Simulation summary

The recoil ejection of SO from the surface of single-layer MoS2 loaded with 8.6 nm⁻² of added O (single-trajectory MD, 3.075 eV recoil of the whole SO group along the outward surface normal, 2 S-O bonds to the surface, S 3.25 Å below the highest atom, 1.40 nm² cell, 0 K, departing fragment including ligands taken along by the kicked atoms and excluding any that broke off) was studied in r²SCAN molecular dynamics (remark: may be off, as the trajectory didn't conserve energy well), where its spin moment integrated in the departing fragment's atomic spheres at 146.37 fs equals 0.05 Bohr magnetons, its spin moment integrated in the departing fragment's atomic spheres at 179.37 fs equals 0.02 Bohr magnetons, its spin moment integrated in the departing fragment's atomic spheres at 215.36 fs equals 0.01 Bohr magnetons, its spin moment integrated in the departing fragment's atomic spheres at 263.36 fs equals 0.00 Bohr magnetons, its spin moment integrated in the departing fragment's atomic spheres at 314.36 fs equals 0.00 Bohr magnetons and its spin moment integrated in the departing fragment's atomic spheres at 377.36 fs equals 0.00 Bohr magnetons. A surface Ga atom (bonded to 3 O, and to F of the adsorbate; 0.1 Å below the adsorbate-free surface's top heavy atom; one of 2 alike) beside reacted WF6 (split into F5W (on Ga and O) and F (on Ga)) on bare β-Ga2O3 (010) surface (adsorbed at a surface density of 0.73 × 10¹⁴ per cm²) was studied in r²SCAN ΔSCF on r²SCAN+rVV10 geometries (remark: its lab check passed, but had no case like this; the surface is metastable, as it has a lower form; other products may be lower), where its gallium 2p3/2 core-electron binding energy shift (ΔCEBE) from the same level in the substrate equals 0.09 eV, its initial-state component of the Ga 2p3/2 binding energy shift with respect to the substrate line equals -0.12 eV and its screening component of the substrate-referenced gallium 2p3/2 binding-energy shift equals 0.21 eV. Within r²SCAN+rVV10 on r²SCAN geometries, Y interstitial in hydrogenated amorphous silicon carbonitride (a-SiCN:H, 21 at.% H) (averaged over the lowest-energy site in each cell) (remark: not checked against measurements; the glass is a bond-switching model; the guest binds to a flaw of the glass in some cells) is found to have an E(+/0) - E_VBM of 2.19 eV. An O atom (bonded to 2 Ga and 1 Zn at 1.83 to 1.97 Å) in amorphous gallium zinc oxide with an atomic Ga:Zn ratio of 1:1 (undefected host, quenched structure no. 5) was studied in HSE06 on r²SCAN geometries (remark: such values missed their lab check; a learned potential made the glass), where its ¹⁷O NMR quadrupolar coupling parameter C_Q equals 5.52 MHz.